Computed values

DFT (r2SCAN) gives the (100) surface of ZrCoBC (P4/nmm) (6.7 Å film) a surface energy of 3.0 J/m².
r2SCAN+rVV10 predicts that intermetallic MoRu2Co(11-20) surface (#187) (4.0 Å film) has a surface energy of 3.0 J/m².
DFT (r2SCAN) predicts that intermetallic Cu3Sn(11-20) surface (#194) (5.5 Å film) has a surface energy of 1.0 J/m².
MACE-MPA-0 (machine-learned potential) gives Ta4CN(010) surface (#12) (4.6 Å film) a surface energy of 2.7 J/m².
vdW-DF-cx predicts that Mn(0001) surface (#166) (9.9 Å film) (remark: doubtful: it includes the strain energy of another functional's geometry) has a surface energy of 3.4 J/m².
MACE-MPA-0 (machine-learned potential) predicts that a (11-20) slab of Mn2ZnC (manganese zinc carbide) (#160) (7.0 Å film) has a surface energy of 2.1 J/m².
DFT (r2SCAN) predicts that a (100) slab of YSc2ZrSb2 (yttrium scandium zirconium antimonide) (#107) (8.3 Å film) has a surface energy of 1.2 J/m².
DFT-PBEsol gives the (010) surface of CaMgNi2In4 (Amm2) (10.5 Å film) a surface energy of 1.1 J/m².
hybrid DFT (HSE06) predicts that the (11-20) surface of Mg2Au4AgAl (R-3m) (11.4 Å film) (remark: doubtful: it includes the strain energy of another functional's geometry) has a surface energy of 0.9 J/m².
DFT (LDA) predicts that a (010) slab of Ag2SnSe3 (silver tin selenide) (#36) (3.7 Å film) (remark: doubtful: it includes the strain energy of another functional's geometry) has a surface energy of 0.4 J/m².
hybrid DFT (HSE06) predicts that the (100) surface of Zr2Co2Al (P4/mbm) (6.9 Å film) (remark: doubtful: it includes the strain energy of another functional's geometry) has a surface energy of 2.1 J/m².
DFT-PBEsol gives Ag2PO4(001) surface (#70) (11.8 Å film) a surface energy of 0.7 J/m².